[HSE06] MnCuSrGe2 (space group I-4m2) (remark: doubtful: it includes the strain energy of another functional's geometry): formation energy from the elements = -0.37 eV/atom
[SevenNet-0 (machine-learned potential)] ZrScS3 (space group P-6c2): formation energy from the elements = -1.68 eV/atom
[LDA] Bi2Sr4S (space group I4/mmm): formation energy from the elements = -1.28 eV/atom
[HSE06] anti-bixbyite zinc nitride: formation energy from the elements = 0.06 eV/atom; vs expt.: formation enthalpy -5.4 kcal/mol, or -0.0468 eV/atom (298.15 K)